DFT results

## uncharged 180° domain wall in an NbOI2-type monolayer of TiOI2, started between two chains, two walls per 4 cells
r²SCAN+rVV10 results
remark: not checked against measurements; the wall may be at a saddle, and functionals differ widely
domain-wall energy per unit length (negative when stripes are favoured): 0.36 meV/Å
wall width w from the largest gradient between rows: 3.9 Å
maximum polar displacement between domain walls normalized to the single-domain value: 1